First-principles data

[ωB97X-D3(BJ)] reactant complex of the gas-phase ligand exchange Ti(CH3CH(CH3)O)4 + Al(CH3)3 → Ti(CH3CH(CH3)O)3(CH3) + Al(CH3CH(CH3)O)(CH3)2, spin multiplicity 1: r_Al–O (bond formed during the reaction) = 1.91 angstrom, bond order (Mayer) of the Al–O bond formed on going from reactants to products = 0.44
[DD-r²SCAN] diamond-cubic germanium, S_Ge–Fᵢ center, total magnetic moment 1 μB for q = 0 and 0 μB for q = -1 (remark: one charge is never the lowest (negative U); it has rearranged away from the named sites; such values missed their lab check): E_abs for electron photoemission to the conduction band from q = -1 (vertical) = 0.56 eV, vertical emission energy for radiative capture of a hole by the defect in charge state -1 = 0.15 eV
[PBE0-D3(BJ)//ωB97X-D3(BJ)] gas-phase oxidative addition Rh(C2H4)(acac) + N2H4 → Rh(C2H4)(acac)(NH2)2, acac: acetylacetonate (remark: the same calculation in ωB97M-V missed its lab check on transition metals' reaction enthalpies): ΔH of reaction at 298 K = -101.0 kJ/mol
[r2SCAN] InAl3As4 (P-43m), Au on In's site, an ordered alloy: shortest Au–As separation, defect charge -1 = 2.54 angstrom, Δr(Au) from the lattice site, q = -1 = 0.01 angstrom, shortest Au–As separation, defect charge -2 = 2.53 angstrom, Δr(Au) from the lattice site, q = -2 = 0.02 angstrom